r²SCAN predicts that lutetium orthotantalate (space group #12) (remark: without LO-TO splitting) has a highest zone-center phonon of 870 cm⁻¹.
MACE-MPA-0 (machine-learned potential) gives ZrPtGe (space group P-62m) (remark: without LO-TO splitting) a highest zone-center phonon of 229 cm⁻¹.
EAM (force field) predicts that CoPtCu10 (space group #12) (P = 6 GPa) (remark: without LO-TO splitting) has a highest zone-center phonon of 313 cm⁻¹.
GGA-PBEsol gives Zn7Se2Te5 (space group #160) (remark: without LO-TO splitting) a highest zone-center phonon of 227 cm⁻¹.
DFT-LDA predicts that Rb2ZnI3Cl (space group Immm) (remark: without LO-TO splitting) has a highest zone-center phonon of 195 cm⁻¹.
rVV10 predicts that P2Te2S (space group #166) (remark: without LO-TO splitting) has a highest zone-center phonon of 315 cm⁻¹.
vdW-DF3-opt1 predicts that BSi2P (space group #122) (P = 4 GPa) (remark: without LO-TO splitting) has a highest zone-center phonon of 785 cm⁻¹.
r²SCAN gives Rb2P2SO5 (space group #44) (remark: without LO-TO splitting) a highest zone-center phonon of 1253 cm⁻¹.
PET-OMAD-S (machine-learned potential) gives NbMo2C2 (space group #166) (remark: without LO-TO splitting) a highest zone-center phonon of 638 cm⁻¹.
r²SCAN predicts that CoRh2Pt (space group I-4m2) (on the lattice of RuRh2Pt) (remark: without LO-TO splitting) has a highest zone-center phonon of 218 cm⁻¹.
GGA-PBEsol gives CdZnPbO4 (space group #74) (remark: without LO-TO splitting) a highest zone-center phonon of 536 cm⁻¹.
GGA-PBEsol predicts that rubidium hexafluorotantalate(V) (space group #225) (remark: without LO-TO splitting) has a highest zone-center phonon of 685 cm⁻¹.
HSE predicts that Cu3Au-type MnNi3 (ε_[001] = +1%, uniaxial) (remark: without LO-TO splitting) has a highest zone-center phonon of 290 cm⁻¹.
GGA-PBEsol gives ScZrRuPt (space group #216) (+2% (001) biaxial strain) (remark: without LO-TO splitting) a highest zone-center phonon of 269 cm⁻¹.
r²SCAN predicts that SnZn4Se5 (space group #44) (remark: without LO-TO splitting) has a highest zone-center phonon of 223 cm⁻¹.
r²SCAN gives LiLu2RuO6 (space group P21/c) (-2.4% uniaxial strain along [010], other dimensions held) (remark: without LO-TO splitting) a highest zone-center phonon of 705 cm⁻¹.
HSE predicts that RbNiSe2 (space group #119) (remark: without LO-TO splitting) has a highest zone-center phonon of 296 cm⁻¹.
GGA-PBEsol gives ZnCrF6 (space group #148) (remark: without LO-TO splitting) a highest zone-center phonon of 628 cm⁻¹.
r2SCAN+D3(BJ) gives Cs3RbTe2 (space group #115) (-1.5% (001) biaxial strain) (remark: without LO-TO splitting) a highest zone-center phonon of 85 cm⁻¹.
GGA-PBEsol predicts that Zr3TiO8 (space group #215) (+0.8% (001) biaxial strain) (remark: without LO-TO splitting) has a highest zone-center phonon of 719 cm⁻¹.
BEEF-vdW predicts that Sc2RuPd (space group #123) (remark: without LO-TO splitting) has a highest zone-center phonon of 310 cm⁻¹.
SevenNet-l3i5 (machine-learned potential) predicts that TiOsIn2 (space group #216) (remark: without LO-TO splitting) has a highest zone-center phonon of 178 cm⁻¹.
HSE gives Sr2LaTaO6 (space group #148) (same cell size and shape as Ca2LaTaO6) (remark: without LO-TO splitting) a highest zone-center phonon of 835 cm⁻¹.
r²SCAN gives HgMoN2 (space group #186) (remark: without LO-TO splitting) a highest zone-center phonon of 707 cm⁻¹.
rVV10 predicts that Sn2PtS4Se2 (space group #12) (remark: without LO-TO splitting) has a highest zone-center phonon of 297 cm⁻¹.
r²SCAN predicts that CoAgTe4 (space group #10) (P = 0.5 GPa) (remark: without LO-TO splitting) has a highest zone-center phonon of 239 cm⁻¹.
GGA-PBEsol predicts that Mg2AuIn (space group #123) (remark: without LO-TO splitting) has a highest zone-center phonon of 267 cm⁻¹.
HSE12 predicts that TaRh (space group #123) (same cell size and shape as VRh) (remark: without LO-TO splitting) has a highest zone-center phonon of 291 cm⁻¹.
r²SCAN gives HfPdAgCd (space group F-43m) (remark: without LO-TO splitting) a highest zone-center phonon of 151 cm⁻¹.
SevenNet-0 (machine-learned potential) gives NaRuF6 (space group #149) (remark: without LO-TO splitting) a highest zone-center phonon of 612 cm⁻¹.
GGA-PBEsol predicts that IrRhPt10 (space group #12) (+3% (001) biaxial strain) (remark: without LO-TO splitting) has a highest zone-center phonon of 197 cm⁻¹.
rVV10 predicts that ZrWS2Te2 (space group #156) (P = 4 GPa) (remark: without LO-TO splitting) has a highest zone-center phonon of 374 cm⁻¹.